compound	system	functional	remark	smallest-magnitude principal value of the ⁹³Nb hyperfine tensor [MHz]	intermediate-magnitude principal value of the ⁹³Nb hyperfine tensor [MHz]	⁹³Nb HFC principal value (largest in magnitude) [MHz]	core-polarisation (CP) term in the isotropic HFCC of niobium-93 [MHz]
rocksalt MgO	niobium-for-magnesium substitution (Nb_Mg), charge 0, spin 3/2, about Oh symmetry, nucleus: Nb with 6 O at 2.21 Å, part of the defect and with the most spin	HSE	transition-metal guests' couplings missed their lab check; much of the isotropic part may be the PAW potential's error; the PAW potential put a test molecule's isotropic part far off; the orbital term is left out, and may be large	-245	-245	-245	-37.9